First-principles data

1. La2Pt2Ge3 (space group P21/m): PBEsol average DOS within approximately ±0.4 eV of the Fermi level 0.406 states/eV per atom